DFT results

When Ca4CdCu3O8 in I4/mmm, no. 139 is calculated with PBEsol+DMFT, the maximum long-time d-shell magnetic moment in the paramagnetic phase is 0.351 μB, the max. instantaneous d moment is 0.895 μB and the mass enhancement m*/m is 2.734.
We ran DFT-PBEsol on Ta2VMoC2 in P3m1 and found that its N(E) within ~0.4 eV of E_F is 0.424 states/eV per atom.
When the (100) surface plane of CoGe2 in C2/m, no. 12 (thickness t = 3.6 Å) is calculated with DFT-HSE06 (remark: doubtful), the electron work function is 4.00 eV.
When the (001) surface plane of YFeAl4 in Pmma, no. 51 (thickness t = 6.7 Å) is calculated with mBEEF, the electron work function is 3.80 eV.